Computed values

Sc3Au2Al4 (C2/m) | r²SCAN | density of states at the Fermi energy 0.56 per eV per atom
Gd₂RuPt (P4/mmm) | r²SCAN | gadolinium 5d occupation number per atom 2.1 | barycentre of the filled part of the Gd 5d band referenced to the Fermi energy -2.52 eV | gadolinium 4f occupation number per atom 7.1 | barycentre of the filled part of the Gd 4f band referenced to the Fermi energy -4.84 eV | ruthenium 4d occupation number per atom 7.4 | barycentre of the filled part of the Ru 4d band referenced to the Fermi energy -1.73 eV
BaAgGa₁₁ (C2/m) | r²SCAN | ε2^inter(3 eV) 11 | ε2^inter(5 eV) 2.7
Cs₄Ag₃CuF₁₂ (Im-3m) | r²SCAN+U | EFG tensor eigenvalue Vzz for Cs -4.20 ×10²¹ V/m² | electric field gradient asymmetry η at the cesium nucleus 0.00 | size of the Cs NMR quadrupolar coupling CQ 0.349 MHz | highest NQR transition frequency for Cs 0.075 MHz | EFG tensor eigenvalue Vzz for Ag -7.49 ×10²¹ V/m² | electric field gradient asymmetry η at the silver nucleus 0.00